Computed values

- (001) silicon with a Si$_4$O$_5$N$_2$ overlayer, Si dangling bond (backed by three Si, a model of the Pb1 centre) with added CH3 near the interface, d$_{int}$ = 1.1 Å (in Si, from interface #2): HSE06 (remark: one site in one model; the site was built around H, so may be tight; a lower structure may be missing; its depth differs with its charge; not checked against measurements) CH$_3$-radical binding energy (bound if >0), q = 0 before and after binding 1.64 eV, binding energy (positive if bound) relative to a free CH$_3$ radical, Fermi level at the VBM of Si 1.51 eV, passivation energy relative to a free CH$_3$ radical (positive for binding), mid-gap Fermi level in Si 1.64 eV, ΔE$_b$ (positive if bound) vs. free •CH$_3$, E$_F$ = E$_c$ of Si 1.64 eV
- Si dangling bond with three N back-bonds and added CH$_3$ near the Si$_3$N$_4$ interface on the polar faces of GaN, GaN(000$\bar{1}$)/a-Si$_3$N$_4$, N face, interface 2, distance 1.0 Å into a-Si$_3$N$_4$: r2SCAN (remark: one site in one model; the site was built around H, so may be tight; a lower structure may be missing; not checked against measurements) CH$_3$-radical binding energy (bound if >0), q = 0 before and after binding 2.57 eV, binding energy (positive if bound) relative to a free CH$_3$ radical, Fermi level at the VBM of GaN 0.20 eV, passivation energy relative to a free CH$_3$ radical (positive for binding), mid-gap Fermi level in GaN 1.38 eV, binding energy (positive if bound) relative to a free CH$_3$ radical, Fermi level at the CBM of GaN 2.56 eV
- O dangling bond (backed by one Si) with added CH3 near the interface of SiO2 on Si0.75Ge0.25(001) strained to Si, at a depth of 5.4 Å in amorphous SiO$_2$ from interface 1: HSE06 (remark: one site in one model; has a partly filled orbital; the site was built around H, so may be tight; a lower structure may be missing; not checked against measurements) CH$_3$-radical binding energy (bound if >0), q = 0 before and after binding 4.13 eV